Simulation summary

MgSiPAs (R3m) (+3% (0001) biaxial strain) was studied in LAK, where its density of states within about 0.2 eV of the Fermi energy equals 0.145 states/eV per atom and its average in-plane normal stress (+ tensile, − compressive) equals 3.450 GPa.

NaLaRu2O6 (Imm2) was studied in DFT (r2SCAN), where its E_form equals -1.98 eV per atom.

ZnMnOTe (P3m1) was studied in DFT (r2SCAN), where its density of states within about 0.2 eV of the Fermi energy equals 0.059 states/eV per atom, its spin polarization near EF equals 53.43 % and its maximum local spin moment equals 4.530 μB.

A sheet of SnPt2S6 was studied in DFT (PBEsol), where its ionization potential (IP) equals 6.12 eV.

Within DFT (PBE), Ga2NSb (P3m1) (at the lattice parameters of Ga2NAs) is found to have an average nearest-neighbor distance of 2.147 Å and a Sb-site bond length averaged over the 4 nearest neighbours of 2.496 Å.

Within RPBE, PbBaF2I2 (R-3m) is found to have a C44 of -0.61 GPa.

Within vdW-DF-C09, Cu2PdH2 (I4/mmm) is found to have a theoretical electronic band gap of 0.00 eV.

In experiments on Cu (Fm-3m), the C44 is 75.7 GPa (single crystal, 298 K). Within DFT (r2SCAN), copper is found to have a C44 of 89.43 GPa.